DFT results

* MgV$_{4}$O$_{10}$ (P-1): r2SCAN+U effective density of valence states at 300 K 1.9e+20 per cm³, distance to the next valence band of its spin 0.07 eV, distance to the valence top of the other spin 1.55 eV